DFT results

Crystal & Symmetry & Method & Result \\
\hline
monoclinic AuPd₄Mn & C2/m & DFT (r2SCAN) & plasma frequency 4.96 eV; rms Fermi velocity 5.76 ×10⁵ m/s; resistivity times mean free path 13.1 ×10⁻¹⁶ Ω m²; lowest plasma frequency 4.85 eV; highest plasma frequency 5.18 eV; resistivity times mean free path along best axis 12.0 ×10⁻¹⁶ Ω m² \\
Pr5Si4 & P41212 & DFT (r2SCAN) & plasma frequency 1.29 eV; rms Fermi velocity 1.61 ×10⁵ m/s; resistivity times mean free path 51.5 ×10⁻¹⁶ Ω m²; lowest plasma frequency 1.26 eV; highest plasma frequency 1.35 eV; resistivity times mean free path along best axis 48.1 ×10⁻¹⁶ Ω m² \\
cubic BiRu₂Sc & Fm3̄m & DFT (r2SCAN) & plasma frequency 0.77 eV; rms Fermi velocity 3.20 ×10⁵ m/s; resistivity times mean free path 361 ×10⁻¹⁶ Ω m² \\
orthorhombic Pt₃Ni₄Mo & Immm & DFT (r2SCAN) & plasma frequency 3.77 eV; rms Fermi velocity 2.39 ×10⁵ m/s; resistivity times mean free path 9.82 ×10⁻¹⁶ Ω m²; lowest plasma frequency 3.19 eV; highest plasma frequency 4.03 eV; resistivity times mean free path along best axis 8.48 ×10⁻¹⁶ Ω m² \\